Computed values

With r²SCAN, we obtain for VCu2LiSe4 [P-42m] an energy offset between the first and second valence bands of 0.38 eV.

Calculations on C26H24N2O10S2Zn [P-1] with r2SCAN+SOC yield a spin-splitting energy ΔE (VB) of 0.00 meV, a valence-band linear Rashba/Dresselhaus spin-splitting coefficient of 0.00 eV Å, a conduction-band spin splitting Δ_c of 0.00 meV and a CB spin-splitting coefficient α of 0.00 eV Å.

Calculations on AlCrRh2 [Fm-3m] with r²SCAN yield a N(E_F) of 1.03 per eV per atom.

With r²SCAN, we obtain for YLiRb2F6 [Fm-3m] a ΔE_f of -3.60 eV atom⁻¹.